First-principles data

pristine Nb(110), ordered monolayer of the phosphonic acid C4H11O3P (R-PO(OH)2 → RPO3H* + ½ H2, R = butyl), 5.21 molecules per square nanometre, with 2 in the computational cell | rev-vdW-DF2 | number of gauche bonds in the tails 0 per cell | mean number of bonds to the surface 3.5 per molecule | mean bond length from the molecule's O to the surface's Nb 2.34 Å
pristine Ni(111), ordered monolayer of the sulfonic acid C4H10O3S (R-SO3H → RSO3* + ½ H2, R = butyl), 3.21 molecules per square nanometre, with 1 in the computational cell | rev-vdW-DF2 | number of gauche bonds in the tails 0 per cell | mean number of bonds to the surface 2 per molecule | mean bond length from the molecule's O to the surface's Ni 1.96 Å
pristine GaN(101̄0), ordered monolayer of the phosphonic acid C18H39O3P (R-PO(OH)2 → RPO3H* + H*, R = octadecyl, H* on a surface anion), 2.43 molecules per square nanometre, with 2 in the computational cell | rev-vdW-DF2 (remark: protons moved, so the layer isn't quite the equation's product) | number of gauche bonds in the tails 0 per cell | mean number of bonds to the surface 2 per molecule | mean bond length from the molecule's O to the surface's Ga 1.85 Å